Compound & Space group & Functional & Remark & Mixing energy relative to BaWO3 and PbWO3 in the Pm-3m structure [meV per atom] \\
\hline
cubic BaPbW2O6 & Fm-3m, cubic & RPA@r2SCAN & doubtful: the cell and its end members may not have kept one structure & 0.525 \\